Calculated properties

compound  symmetry  method  result
AgCdAlTe3  Cm  AMSET without the carriers' screening of phonons (r2SCAN's bands fitted to HSE06's, with spin-orbit coupling)  peak power factor with electrons at 600 K by AMSET along the best axis 11.2 μW/(cm K²); conductivity with 10¹⁹ electrons per cm³ at 600 K by AMSET 177 S/cm; mobility with 10¹⁹ electrons per cm³ at 600 K by AMSET 111 cm²/(V s)
YCo3  R-3m  r²SCAN  energy of formation -0.09 eV/atom